DFT results

compound; space group; case; functional; remark; result
titanium silicide TiSi; Pnma; Ag dissolved, chemical potentials bounded by the elemental phases or spontaneous vacancy formation, competing compounds not considered; RPBE on r²SCAN geometries; the same calculation in r2SCAN missed its lab check; "equilibrium activation energy of diffusion by Ti vacancies, from its most stable site (Ti-rich) 8.12 eV; equilibrium activation energy of diffusion by Ti vacancies, from its most stable site (Si-rich) 4.31 eV"
RuTi intermetallic; Pm-3m; Sb dissolved, chemical potentials bounded by the elemental phases or spontaneous vacancy formation, competing compounds not considered; optB86b-vdW on r²SCAN geometries; the same calculation in r2SCAN missed its lab check; "equilibrium activation energy of diffusion by Ti vacancies, from its most stable site (Ru-rich) 4.36 eV; equilibrium activation energy of diffusion by Ti vacancies, from its most stable site (Ti-rich) 6.46 eV"
titanium silicide Ti₅Si₃; P6₃/mcm; Rh dissolved, chemical potentials bounded by the elemental phases or spontaneous vacancy formation, competing compounds not considered; PBEsol on r²SCAN geometries; the same calculation in r2SCAN missed its lab check; "equilibrium activation energy of diffusion by Ti vacancies, from its most stable site (Ti-rich) 6.46 eV; equilibrium activation energy of diffusion by Ti vacancies, from its most stable site (Si-rich) 4.26 eV"